An O atom (in O3; bonded to O, and to Si of the surface) of reacted O3 (turned into CH3O3 (with CH3 from the slab, on Si)) on TMS-silylated amorphous SiO2 with 2.1 O-SiMe3 and 2.1 OH per nm² (coverage 0.69 per nm²) was studied in r²SCAN on r²SCAN+rVV10 geometries (remark: one small patch, and a learned potential made the glass; the surface is metastable, as it has a lower form; other products may be lower), where its atoms-in-molecules (AIM) charge on O in the ground state equals -0.83 e, its q_Bader(O) with the core hole (hole charge included) equals -0.48 e and its gain in QTAIM electron population of the adsorbate due to the core hole (exaggerates the charge transfer) equals 0.30.
Substitutional Ir on the Ge site (IrGe) in tetragonal germanium oxide (charge 0, spin 1/2, about D2h symmetry, nucleus: O with 2 Ge at 1.86 to 1.89 Å and 1 Ir at 1.97 Å, 1.97 Å from the atom with the most spin, mean of 4 alike) was studied in HSE06 hybrid DFT, where its isotropic hyperfine parameter a for ¹⁷O equals -3.02 MHz, its anisotropic ¹⁷O hyperfine coupling constant b (A∥ = a + 2b) equals -5.99 MHz, its electric quadrupole interaction constant eQV_zz/h of O-17 equals 8.28 MHz, its asymmetry parameter of the electric-field-gradient (EFG) tensor equals 0.14, its net unpaired spin inside the atomic Voronoi polyhedron equals 0.031 electrons and its atomic p spin population ρ_p (PAW sphere) equals 0.023 electrons.